[DFT-PBEsol] (100) TaPtNiCu surface (I-4m2, tetragonal), 7.5 Å thick: electron work function = 4.95 eV
[DFT (LDA)] AgHgF6 (P-1): electronic DOS in a window of about ±0.4 eV centered on the Fermi energy = 0.279 states/eV per atom
[DFT-HSE06] In₄Sb₃Se (I-42m, tetragonal): electronic DOS in a window of about ±0.4 eV centered on the Fermi energy = 0.259 states/eV per atom
[PET-MAD-S 1.6 (machine-learned potential)] (110) RhCu₄Al₅ surface (P4/m, tetragonal), 9.3 Å thick: surface energy = 1.58 J m⁻²
[DFT-PBEsol] Zn3Cd5S8 (Pm): volume = 22.6 Å^3/atom
[SCAN+rVV10] Nb2TeS2 (Cm) (remark: doubtful: it includes the strain energy of another functional's geometry): enthalpy of formation = -0.97 eV atom⁻¹
[PBEsol+D3(BJ)] InGaAl2P2Sb2 (Cm), (010) surface, 4.1 Å film: VBM depth below vacuum = 5.22 eV
[HISS] (11-20) Zr₂TaMoC₄ surface (R3m, rhombohedral), 4.8 Å thick (remark: doubtful: it includes the strain energy of another functional's geometry): surface energy = 3.48 J m⁻²